Computed values

Zr6AlGa2N3 (zirconium aluminum gallium nitride) in C2/m, No. 12
functional: AM05
remark: doubtful: it includes the strain energy of another functional's geometry
mixing energy relative to Zr2GaN and Zr2AlN in the R-3m structure: 3.451 meV/atom